Simulation summary

crystal, symmetry, system, functional, remark, result
intermetallic Hf5Fe4Cu, P4/mmm, "(1 0 1) slab, thickness t = 9.1 Å", SG4, doubtful: it includes the strain energy of another functional's geometry, surface energy 2.86 J/m2
Al2AsSb, Cm, "Ge at the Sb position (site 2 of 3), substituted fraction x = 1/8", DFT (r2SCAN), -, lattice constant a 7.774 Å; lattice constant b 25.23 Å; lattice constant c 3.808 Å; mean distance from the doped site to its 6 nearest neighbours 2.619 Å; change in volume per atom -1.692 %
intermetallic MgNi2Ga, P4/mmm, "(1 1 0) slab, thickness t = 8.3 Å", HISS+SOC, -, work function 4.29 eV
HfMoAs (hafnium molybdenum arsenide), P-62m, "(10-10) slab, thickness t = 18.3 Å", PET-OMat-S (machine-learned potential), -, surface energy 1.84 J/m2